Computed values

transition-state theory on r2SCAN+rVV10 run on clean Mo(110), reaction MoOCl4 → MoOCl3* + Cl* at a full inhibitor layer of acetic acid (bound by AcOH → C2H3O* + O* + ½ H2; 3.9 per nm²), 10 Pa gas pressure, 1.54 nm² cell (remark: not checked against measurements; from a constrained structure, not a true saddle; with estimated vibrations) finished: log10 of the reaction probability at 400 °C = 0.0
transition-state theory with Eckart tunneling on ωB97M-V//ωB97X-D3(BJ) run on gas-phase protolysis Ru(EtCp)2 + CH3OH → Ru(CH3O)(EtCp) + EtCpH, EtCpH: 1-ethylcyclopentadiene (remark: this method missed its lab check on rates) finished: log10 of the reaction efficiency k/k_coll at 100 °C in the high-pressure limit = -33.9, log10 of the reaction efficiency k/k_coll at 200 °C in the high-pressure limit = -27.2, log10 of the reaction efficiency k/k_coll at 300 °C in the high-pressure limit = -23.3, log10 of the reaction efficiency k/k_coll at 400 °C in the high-pressure limit = -20.6
transition-state theory with Eckart tunneling on ωB97M-V//ωB97X-D3(BJ) (ωB97X-V for some structures) run on gas-phase reaction Ru(cymene) + Si(OH)4 → RuH(OSi(OH)3)(cymene), second reactant: a molecular model of a silanol, in a model with no Si-H; surface modeled: silica; cymene: p-cymene (remark: not checked against measurements; another of the model's groups binds in the highest saddle, which may lie too low; needs a change of spin, so may be far slower; overstated, as the saddle lies below the reactants) finished: log10(k∞/k_coll) at 100 °C on the singlet surface = -3.5, log10(k∞/k_coll) at 200 °C on the singlet surface = -4.4, log10(k∞/k_coll) at 300 °C on the singlet surface = -5.0, log10(k∞/k_coll) at 400 °C on the singlet surface = -5.4
transition-state theory with Eckart tunneling on ωB97M-V//ωB97X-D3(BJ) run on gas-phase reaction Hf(MeCp)2(CH3)2 + HOSiH2OSiH2OH → Hf(OSiH2OSiH2OH)(MeCp)(CH3)2 + MeCpH, path: direct proton transfer from the second OH; second reactant: a molecular model of a pair of neighbouring silanols; surface modeled: silica; MeCpH: 1-methylcyclopentadiene (remark: not checked against measurements; part of the path wasn't followed, so the barrier may be higher) finished: log10 of the reaction efficiency k/k_coll at 100 °C in the high-pressure limit = -18.3, log10 of the reaction efficiency k/k_coll at 200 °C in the high-pressure limit = -16.2, log10 of the reaction efficiency k/k_coll at 300 °C in the high-pressure limit = -14.8, log10 of the reaction efficiency k/k_coll at 400 °C in the high-pressure limit = -13.8
transition-state theory with Eckart tunneling on ωB97M-V//ωB97X-D3(BJ) run on the gas-phase reaction SiCl(CH3)3 + SiF(OH)(OSiH3)2 → Si(CH3)3(OSiF(OSiH3)2) + HCl, second reactant: a molecular model of a silanol beside a fluoride; surface modeled: silica (remark: not checked against measurements) finished: log10 of the reaction efficiency k/k_coll at 100 °C in the high-pressure limit = -22.2, log10 of the reaction efficiency k/k_coll at 200 °C in the high-pressure limit = -19.1, log10 of the reaction efficiency k/k_coll at 300 °C in the high-pressure limit = -17.1, log10 of the reaction efficiency k/k_coll at 400 °C in the high-pressure limit = -15.6
transition-state theory with Eckart tunneling on ωB97M-V//ωB97X-D3(BJ) run on gas-phase reaction RuO4 + SiH(OSiH3)3 → RuO2(OSi(OSiH3)3)(OH), second reactant: a molecular model of a hydride; surface modeled: silica (remark: not checked against measurements) finished: log10 of the reaction efficiency k/k_coll at 100 °C in the high-pressure limit = -9.2, log10 of the reaction efficiency k/k_coll at 200 °C in the high-pressure limit = -8.3, log10 of the reaction efficiency k/k_coll at 300 °C in the high-pressure limit = -7.7, log10 of the reaction efficiency k/k_coll at 400 °C in the high-pressure limit = -7.2
transition-state theory with Eckart tunneling on ωB97M-V//ωB97X-D3(BJ) run on protonolysis reaction WF6(g) + N2H4(g) → W(NH2NH)F5(g) + HF(g) (remark: this method missed its lab check on rates) finished: log10 of the reaction efficiency k/k_coll at 100 °C in the high-pressure limit = -15.5, log10 of the reaction efficiency k/k_coll at 200 °C in the high-pressure limit = -13.2, log10 of the reaction efficiency k/k_coll at 300 °C in the high-pressure limit = -11.7, log10 of the reaction efficiency k/k_coll at 400 °C in the high-pressure limit = -10.6
transition-state theory with Eckart tunneling on ωB97M-V//ωB97X-D3(BJ) run on TaF5 + SiHCl3 → Ta(SiCl3)F4 + HF (silylation, gas phase) (remark: not checked against measurements) finished: log10 of the reaction efficiency k/k_coll at 100 °C in the high-pressure limit = -30.3, log10 of the reaction efficiency k/k_coll at 200 °C in the high-pressure limit = -25.0, log10 of the reaction efficiency k/k_coll at 300 °C in the high-pressure limit = -21.6, log10 of the reaction efficiency k/k_coll at 400 °C in the high-pressure limit = -19.2
transition-state theory with Eckart tunneling on ωB97M-V//ωB97X-D3(BJ) run on MoO2F2 + SiH4 → MoO2(SiH3)F + HF (silylation, gas phase) (remark: not checked against measurements) finished: log10 of the reaction efficiency k/k_coll at 100 °C in the high-pressure limit = -27.2, log10 of the reaction efficiency k/k_coll at 200 °C in the high-pressure limit = -22.2, log10 of the reaction efficiency k/k_coll at 300 °C in the high-pressure limit = -18.9, log10 of the reaction efficiency k/k_coll at 400 °C in the high-pressure limit = -16.5
transition-state theory on rev-vdW-DF2//r2SCAN+rVV10 run on hydroxylated monoclinic ZrO2(-111), with 4.5 bridging OH per nm², reaction OH* + BuSH → SBu* + H2O (BuSH = butanethiol), 1.33 nm² cell, gas at 10 Pa (remark: this method missed its lab check on sticking probabilities; no saddle was found) finished: log10 of the reaction probability at 250 °C = -1.2
transition-state theory on r2SCAN+rVV10 run on amorphous Al2O3 with 7.2 OH/nm², reaction O-H* + AlMe2(OiPr) → O-AlMe2* + iPrOH (AlMe2(OiPr) = isopropoxodimethylaluminium), 10 Pa gas pressure, 1.11 nm² cell (remark: this method missed its lab check on sticking probabilities; an unconfirmed saddle; one patch of a glass that a learned potential made; the slab has a lower form; with estimated vibrations) finished: log10 of the reaction probability at 250 °C = 0.0
transition-state theory with Eckart tunneling on ωB97M-V//ωB97X-D3(BJ) run on gas-phase abstraction Ir(EtCp)(chd) + H → Ir(cyclo[C(CH2CH2)CHCHCHCH])(chd) + H2, chd: 1,3-cyclohexadiene (remark: not checked against measurements) finished: log10 of the reaction efficiency k/k_coll at 100 °C in the high-pressure limit = -7.7, log10 of the reaction efficiency k/k_coll at 200 °C in the high-pressure limit = -6.6, log10 of the reaction efficiency k/k_coll at 300 °C in the high-pressure limit = -5.9, log10 of the reaction efficiency k/k_coll at 400 °C in the high-pressure limit = -5.4
transition-state theory with Eckart tunneling on ωB97M-V//ωB97X-D3(BJ) run on formation of WOCl3 and HCl from WOCl4 and a free H atom via gas-phase abstraction (remark: not checked against measurements; strong spin-orbit coupling is left out) finished: log10 of the reaction efficiency k/k_coll at 100 °C in the high-pressure limit = -3.3, log10 of the reaction efficiency k/k_coll at 200 °C in the high-pressure limit = -2.9, log10 of the reaction efficiency k/k_coll at 300 °C in the high-pressure limit = -2.7, log10 of the reaction efficiency k/k_coll at 400 °C in the high-pressure limit = -2.5
transition-state theory with Eckart tunneling on ωB97M-V//ωB97X-D3(BJ) run on the gas-phase reaction CH3CH2OH + Si(OCH3)(OSiH3)3 → CH3OH + Si(OSiH3)3(OCH2CH3), second reactant: a molecular model of a methoxy group; surface modeled: silica (remark: not checked against measurements) finished: log10 of the reaction efficiency k/k_coll at 100 °C in the high-pressure limit = -17.9, log10 of the reaction efficiency k/k_coll at 200 °C in the high-pressure limit = -15.8, log10 of the reaction efficiency k/k_coll at 300 °C in the high-pressure limit = -14.3, log10 of the reaction efficiency k/k_coll at 400 °C in the high-pressure limit = -13.2
transition-state theory with Eckart tunneling on ωB97M-V//ωB97X-D3(BJ) run on gas-phase abstraction reaction of TiCl4 with SiCl3 to give TiCl3 and SiCl4 (remark: not checked against measurements; overstated, as the saddle lies below the reactants) finished: log10 of the reaction efficiency k/k_coll at 100 °C in the high-pressure limit = -5.0, log10 of the reaction efficiency k/k_coll at 200 °C in the high-pressure limit = -5.2, log10 of the reaction efficiency k/k_coll at 300 °C in the high-pressure limit = -5.3, log10 of the reaction efficiency k/k_coll at 400 °C in the high-pressure limit = -5.4
transition-state theory on rev-vdW-DF2//r2SCAN+rVV10 run on amorphous SiO2 with 4.1 OH/nm², reaction O-H* + RuCp2 → O-Ru(C5H5)* + CpH (RuCp2 = bis(cyclopentadienyl)ruthenium), 10 Pa gas pressure, 1.45 nm² cell (remark: this method missed its lab check on sticking probabilities; one patch of a glass that a learned potential made; the reference surface relaxed to a lower form; the slab has a lower form) finished: log10 of the reaction probability at 250 °C = -14.6